With LDA on r2SCAN+rVV10 geometries, we obtain for a Pca2_1 Hf₀.₅Zr₀.₅O₂(111) ferroelectric capacitor with Pt(111) electrodes under short-circuit boundary conditions (6 cation planes thick, ordered alloy, fcc Pt strained to fit the film, abrupt single-domain model, polarization counted from cubic fluorite, with Si in place of all the outermost cations at its top interface, at the bottom electrode) (remark: the same calculation in r2SCAN+rVV10 missed its lab check; an electrode reconstructed; rough, as the potential in the film isn't linear; includes any change in the interface's bonding) a change in the electron barrier on polarization switching (pointing away from the electrode minus toward it) of -0.21 eV.
Calculations on a shorted capacitor of polar (Pca21) HfO2 (001) between Ta-ended TaC(111) electrodes (8 cation planes thick, rock-salt TaC strained to fit the film, abrupt single-domain model, polarization counted from cubic fluorite) with PBEsol on r2SCAN+rVV10 geometries (remark: the same calculation in r2SCAN+rVV10 missed its lab check; includes any change in the interface's bonding) yield a change in the electron barrier on polarization switching (pointing away from the electrode minus toward it) of -0.77 eV.
Calculations on a shorted FeCAP made of (001)-oriented Pca21 Hf₀.₅Zr₀.₅O₂ and (111)-oriented, titanium-terminated TiN electrodes (8 cation planes thick, ordered alloy, rock-salt TiN strained to fit the film, single domain, polarization counted from cubic fluorite, with Al in place of all the outermost cations and 1/2 O removed for each outermost cation at its top interface, at the bottom electrode) with spin-polarized r2SCAN+rVV10 on geometries relaxed without spin (remark: the same calculation in r2SCAN+rVV10 missed its lab check; an interface reacted; includes any change in the interface's bonding) yield a change in the electron barrier on polarization switching (pointing away from the electrode minus toward it) of 0.47 eV.
Calculations on a (001)-oriented ferroelectric PbZr₀.₅Ti₀.₅O₃ film (P4mm) sandwiched between short-circuited cobalt-terminated CoAl(001) electrodes (16 cation planes thick, ending in (Zr,Ti)O2 below and PbO above, ordered alloy, CsCl-type CoAl strained to fit the film, abrupt single-domain model, at the bottom electrode) with r2SCAN+rVV10 (remark: this method missed its lab check; sensitive to spin; a band edge is near the Fermi level in r2SCAN+rVV10, so carriers may spill into the film; includes any change in the interface's bonding) yield a change in the electron barrier on polarization switching (pointing away from the electrode minus toward it) of 1.28 eV and an effective screening length of 0.077 Å.